* Cu3Au(110) [Pm-3m]/K3AuO(110) [Pm-3m] interface: r2SCAN+rVV10 with HSE06 band edges (remark: this method failed a lab check: a barrier's change between two metals on one substrate) barrier height ΦBn 0.50 eV, barrier height ΦBp 0.91 eV
* Au(001) on top of polar orthorhombic hafnia-type ZrO2(110): r2SCAN+rVV10 with HSE06 band edges barrier height ΦBn 2.80 eV; vs experiment: Au on ZrO2: Schottky barrier for electrons = 3.5 eV (ALD film on (100) Si, internal photoemission)
* Pt(111) on top of BaSO4(100): r2SCAN+rVV10 with HSE06 band edges barrier height ΦBn 4.31 eV
* interface between RhBi2 and ZnO(0001): r2SCAN with HSE06 band edges (remark: this method failed its lab check) barrier height ΦBn -0.66 eV, barrier height ΦBp 3.16 eV
* Fd-3m LiZn(111) on P-3m1 BaMg2As2(0001): r2SCAN+rVV10 with HSE06 band edges (remark: this method failed a lab check: a barrier's change between two metals on one substrate) barrier height ΦBn 0.10 eV, barrier height ΦBp 1.47 eV
* TixZr1−xO2 (x = 0.6)/4H-SiC interface: r2SCAN with hybrid band edges (remark: a learned potential made the glass; this method failed a lab check: barrier for electrons) electron barrier height -0.311 eV
* Tl(0001) on top of β-gallia-type Ga2O3(100): r2SCAN+rVV10 with HSE06 band edges barrier height ΦBn 0.24 eV
* Ir3Si4(100) [Pnma]/Zn2SnO4(011) [Imma] [spinel (111)] interface: r2SCAN+rVV10 with HSE06 band edges (remark: this method failed a lab check: a barrier's change between two metals on one substrate) barrier height ΦBn -0.06 eV, barrier height ΦBp 2.88 eV
* interface between Y3Si5 and GaN(000-1): r2SCAN with HSE06 band edges (remark: this method failed its lab check) barrier height ΦBn -0.69 eV, barrier height ΦBp 3.85 eV
* Rh(110) [Fm-3m]/Te(10-10) [P3_121] interface: r2SCAN+rVV10 with HSE06 band edges (remark: this method failed a lab check: a barrier's change between two metals on one substrate) barrier height ΦBn 0.19 eV, barrier height ΦBp 0.22 eV
* ScAl3(111) [Pm-3m]/WSe2(0001) [P6_3/mmc] interface: r2SCAN+rVV10 with HSE06 band edges (remark: this method failed a lab check: a barrier's change between two metals on one substrate) barrier height ΦBn 0.61 eV, barrier height ΦBp 0.81 eV
* interface between HfNi2Ga and c-BN(110): r2SCAN with HSE06 band edges (remark: this method failed its lab check) barrier height ΦBn 2.88 eV, barrier height ΦBp 2.90 eV
* Nb4AlC3(0001) [P6_3/mmc]/RbF(100) [Fm-3m] interface: r2SCAN+rVV10 with HSE06 band edges (remark: this method failed a lab check: a barrier's change between two metals on one substrate) barrier height ΦBn 1.09 eV, barrier height ΦBp 6.65 eV
* ZrTe3(10-1) [P2_1/m]/HfPdSn(110) [F-43m] interface: r2SCAN+rVV10 with HSE06 band edges (remark: this method failed a lab check: a barrier's change between two metals on one substrate) barrier height ΦBn 0.19 eV, barrier height ΦBp 0.40 eV
* TiN(001) on top of rutile-type TiO2(101): r2SCAN+rVV10 with HSE06 band edges barrier height ΦBn 0.28 eV
* Mo(110) on top of corundum-type Al2O3(11−20): r2SCAN+rVV10 with HSE06 band edges barrier height ΦBn 3.07 eV
* interface between YRh2 and AlSb(001): r2SCAN with HSE06 band edges (remark: this method failed its lab check) barrier height ΦBn 0.71 eV, barrier height ΦBp 0.86 eV
* La impurity at the Co site of the CoSi2(110)/Si(110) heterointerface, areal density 1.59 × 10¹⁴ cm⁻²: r2SCAN (remark: another sort of site lies lower; a lone dopant may differ; an idealized interface; this method failed its lab check) electron Schottky barrier height 0.26 eV, p-type SBH 0.52 eV
* interface between TiSi2 and Si(111), with In segregation: r2SCAN with HSE06 band edges (remark: this method failed its lab check) barrier height ΦBn 0.50 eV, barrier height ΦBp 0.62 eV
* PaN(111) [Fm-3m]/MgO(100) [Fm-3m] interface: r2SCAN+rVV10 with HSE06 band edges (remark: this method failed a lab check: a barrier's change between two metals on one substrate) barrier height ΦBn 1.72 eV, barrier height ΦBp 4.97 eV
* CoSi(100) [P2_13]/Ge(100) [Fd-3m] interface: r2SCAN+rVV10 with HSE06 band edges (remark: this method failed a lab check: a barrier's change between two metals on one substrate) barrier height ΦBn 0.71 eV, barrier height ΦBp -0.04 eV
* H as an interstitial at the interface of CoSi2(001) on Si(001), sevenfold, 1.69×10¹⁴ per cm²: r2SCAN (remark: an idealized interface; this method failed its lab check) electron Schottky barrier height 0.49 eV, p-type SBH 0.28 eV
* Sc5Si3(10-10) [P6_3/mcm]/SrTiO3(100) [Pm-3m] interface: r2SCAN+rVV10 with HSE06 band edges (remark: this method failed a lab check: a barrier's change between two metals on one substrate) barrier height ΦBn 0.04 eV, barrier height ΦBp 3.30 eV
* Co in place of Ni at the interface of NiGe(001) on Ge(001), 1.03×10¹⁴ per cm²: r2SCAN (remark: the Fermi level reaches a band edge; an idealized interface; this method failed its lab check) electron Schottky barrier height 0.38 eV, p-type SBH -0.03 eV
* Mo(110) [Im-3m]/InSe(0001) [P6_3/mmc] interface: r2SCAN+rVV10 with HSE06 band edges (remark: this method failed a lab check: a barrier's change between two metals on one substrate) barrier height ΦBn 0.73 eV, barrier height ΦBp 0.39 eV
* Re(0001) on top of polar orthorhombic hafnia-type ZrO2(210): r2SCAN+rVV10 with HSE06 band edges barrier height ΦBn 2.04 eV
* interface between ZrSi and Si(100), with P segregation: r2SCAN with HSE06 band edges (remark: this method failed its lab check) barrier height ΦBn 0.45 eV, barrier height ΦBp 0.67 eV
* interface between MoP and diamond(110): r2SCAN with HSE06 band edges (remark: this method failed its lab check) barrier height ΦBn 4.27 eV, barrier height ΦBp 1.02 eV
* Si0.9Pr0.1O1.95/GaN interface: r2SCAN with hybrid band edges (remark: a learned potential made the glass; this method failed a lab check: barrier for electrons; 4f levels left out) electron barrier height 3.583 eV
* interface between HfIr3 and InGaAs2(001): r2SCAN with HSE06 band edges (remark: this method failed its lab check) barrier height ΦBn 0.11 eV, barrier height ΦBp 0.41 eV
* HfRu(110) [Pm-3m]/Zn2SnO4(100) [Imma] [spinel (110)] interface: r2SCAN+rVV10 with HSE06 band edges (remark: this method failed a lab check: a barrier's change between two metals on one substrate) barrier height ΦBn -0.52 eV, barrier height ΦBp 3.34 eV
* Ti2AlN(0001) [P6_3/mmc]/Ca2ZnN2(001) [I4/mmm] interface: r2SCAN+rVV10 with HSE06 band edges (remark: this method failed a lab check: a barrier's change between two metals on one substrate) barrier height ΦBn 1.05 eV, barrier height ΦBp 0.54 eV